compound, symmetry, case, functional, F–Be bond length at the defect [Å]
wurtzite GaN, P63mc, "Be-F pair (BeGa–FN), charge -1, C1 but nearly Cs symmetry", RPBE at r2SCAN's lattice, 1.625